[HSE06 hybrid DFT] wurtzite GaN (P63mc), Re on Ga's site, charge +1, spin 1/2, about Cs symmetry, nucleus: Re with 4 N at 1.93 to 2.04 Å, part of the defect and with the most spin: Voronoi spin population of the atom = 0.738 electrons, s-orbital spin population in the atom's PAW sphere = 0.009 electrons, spin-up minus spin-down p occupation in the atom's PAW sphere = 0.001 electrons, Nd↑ − Nd↓ in the atom's PAW sphere = 0.747 electrons
[DD-PBE0 on HSE06 geometries] Si-I, defect pair of substitutional gold and substitutional gallium, charge -1, spin 1/2, about Cs symmetry, nucleus: Si with 3 Si at 2.32 to 2.36 Å and 1 Au at 2.36 Å, 4.1 Å from the atom with the most spin: Voronoi spin population of the atom = 0.008 electrons